Computed values

compound; case; functional; remark; result
thermal ALD of Ni2Si on Ni-terminated δ-Ni2Si(100) (axes b < a < c) from Ni(CH2CHCH2)Cp, then SiHCl3, then H2; doses: 10 Pa for 2 s then 100 Pa for 10 s then 100 Pa for 10 s, with 5 s purges; a mean-field microkinetic model on RPBE//rev-vdW-DF2 (worse than guessing on published processes); "this model missed its lab check; growth from the precursor alone may be false; the precursor already loosens a ligand as it lands; the model has no sink for the precursor's carbon, so any that stays limits growth; some by-products' volatility is assumed; self-limited growth"; "net GPC (Ni, 300 °C) 1.2 atoms/nm²; net GPC (Si, 300 °C) 0.46 atoms/nm²"
the reaction Ti(CH3)Cl2* → TiCl2* + CH3* on Al-terminated Al3Ti(110); -; r²SCAN+rVV10//rev-vdW-DF2; "this method puts whole depositions too far uphill; may include the slab's own magnetism"; reaction energy at infinite separation of the adsorbed species 0.35 eV